Within r2SCAN+rVV10, the (310) surface plane of Zn19SnTe20 (I-4, No. 82) is found to have a surface energy of 0.4 J/m2. Within r2SCAN, the (10-1) surface of La4CrHfRu2O12 (P21/c) is found to have a surface energy of 1.5 J/m2. Within r2SCAN, the (213) surface plane of FeRhAl2 (I4/mmm, No. 139) is found to have a surface energy of 2.1 J/m2. Within r2SCAN, the (100) surface of TiTaFeCoAs2 (Pmm2) (no spin) is found to have a surface energy of 2.5 J/m2. The (11-1) surface plane of HfZrO4 (P21, No. 4) was studied in r2SCAN, where its surface energy equals 1.4 J/m2. The (01-12) surface plane of Sr3GeN3 (R-3, No. 148) was studied in r2SCAN, where its surface energy equals 0.8 J/m2. Within r2SCAN, the (112) surface plane of LiGa2PN4 (I-4, No. 82) is found to have a surface energy of 2.2 J/m2. The (02-21) surface of Nd3Ac5O12 (P3m1) was studied in r2SCAN, where its surface energy equals 0.8 J/m2. Within r2SCAN, the (10-12) surface plane of Cr2WO6 (P-31m, No. 162) is found to have a surface energy of 1.8 J/m2. The (01-13) surface plane of Ho2ScHfRe6Ir2 (P3m1, No. 156) was studied in r2SCAN, where its surface energy equals 2.6 J/m2. The (212) surface of Ti5TaAlSnO (Pmn21) was studied in r2SCAN, where its surface energy equals 1.8 J/m2. Within PBEsol, the (01-12) surface plane of anti-CdI2-type Ti2O is found to have a surface energy of 2.0 J/m2.